Calculated properties

an antiparallel CdI2-type PbCl2 bilayer sliding from AbC AcB to AbC BaC stacking (sites lettered from the bottom, anions in capitals) was studied in DFT-LDA (remark: not checked against measurements), where its line energy of a shear domain wall in the Frenkel-Kontorova model equals 0.462 eV/nm, its tensile DW energy (FK model) equals 0.754 eV/nm and its Frenkel–Kontorova soliton width for a tensile wall equals 2.88 nm.
an antiparallel bilayer of Bi2Se3 sliding from AbCaB CbAcB to AbCaB AcBaC stacking (sites lettered from the bottom, anions in capitals) was studied in rev-vdW-DF2 (remark: not checked against measurements; sensitive to the choice of valence shells), where its line energy of a shear domain wall in the Frenkel-Kontorova model equals 0.870 eV/nm, its tensile DW energy (FK model) equals 1.434 eV/nm and its Frenkel–Kontorova soliton width for a tensile wall equals 5.46 nm.
Within rev-vdW-DF2, a parallel bilayer of MoSi2N4 sliding from AbBcBbA BcCaCcB to AbBcBbA CaAbAaC stacking (at -2% biaxial strain, sites lettered from the bottom, anions in capitals) (remark: not checked against measurements) is found to have a line energy of a shear domain wall in the Frenkel-Kontorova model of 1.444 eV/nm, a tensile DW energy (FK model) of 2.471 eV/nm and a Frenkel–Kontorova soliton width for a tensile wall of 13.60 nm.
Within r2SCAN+rVV10, a bilayer of WSSe (Se-W-S from the bottom) on WSSe (S-W-Se from the bottom) sliding from AbA BcB to AbA CaC stacking (under a vertical pressure of 8 GPa, sites lettered from the bottom, anions in capitals) (remark: not checked against measurements) is found to have a line energy of a shear domain wall in the Frenkel-Kontorova model of 1.823 eV/nm, a tensile DW energy (FK model) of 2.895 eV/nm and a Frenkel–Kontorova soliton width for a tensile wall of 3.62 nm.
a bilayer of MoSiGeN4 (N-Si-N-Mo-N-Ge-N from the bottom) on MoSiGeN4 (N-Ge-N-Mo-N-Si-N from the bottom) sliding from AbBcBbA BcCaCcB to AbBcBbA CaAbAaC stacking (sites lettered from the bottom, anions in capitals) was studied in rev-vdW-DF2 (remark: not checked against measurements), where its line energy of a shear domain wall in the Frenkel-Kontorova model equals 1.540 eV/nm, its tensile DW energy (FK model) equals 2.598 eV/nm and its Frenkel–Kontorova soliton width for a tensile wall equals 11.29 nm.
a bilayer of BiTeI (I-Bi-Te from the bottom) on BiTeI (Te-Bi-I from the bottom) sliding from AbC AcB to AbC BaC stacking (sites lettered from the bottom, anions in capitals) was studied in r2SCAN+rVV10 (remark: not checked against measurements), where its line energy of a shear domain wall in the Frenkel-Kontorova model equals 0.450 eV/nm, its tensile DW energy (FK model) equals 0.750 eV/nm and its Frenkel–Kontorova soliton width for a tensile wall equals 5.55 nm.
Within optB86b-vdW, a parallel GaSe bilayer along the AbbA BccB → AbbA CaaC sliding path (at -2% biaxial strain, sites lettered from the bottom, anions in capitals) (remark: not checked against measurements; sensitive to the choice of valence shells) is found to have a line energy of a shear domain wall in the Frenkel-Kontorova model of 0.661 eV/nm, a tensile DW energy (FK model) of 1.087 eV/nm and a Frenkel–Kontorova soliton width for a tensile wall of 7.41 nm.